According to PBEsol, B2Al2N3P [Pm] has a transverse speed of sound in a polycrystal of 5.895 km/s and an elastic Debye temperature of 914.7 K. According to SevenNet-l3i5 (machine-learned potential), trigonal MoWN₂ [No. 156] has a transverse speed of sound in a polycrystal of 2.681 km/s and an elastic Debye temperature of 412.3 K.